First-principles data

wet-etch reaction in which aqueous OH⁻ breaks the Si-Si bond of silicon modeled as a Si(SiH3)F2-SiH3 cluster, no additional explicit waters, 1 M etchant, associative pathway | r²SCAN-D4/SMD//B3LYP-D4 (remark: this method missed its lab check; with so few waters the separated reactants lie too high, so the etchant seems too reactive) | Gibbs energy change ΔG for forming the prereaction complex from the separated reactants at 25 °C 14.9 kJ/mol | free energy of intermediate 1 (adduct) at 25 °C with respect to the separated reactants -112.5 kJ/mol | G(TS2) − G(separated reactants) for the Si–Si bond-breaking step at 25 °C -77.5 kJ/mol | free energy of intermediate 2, with the bond cleaved and a new group on the centre, relative to the isolated reactants at 25 °C -95.4 kJ/mol | Gibbs free energy of the product complex relative to the separated reactants at 25 °C -185.7 kJ/mol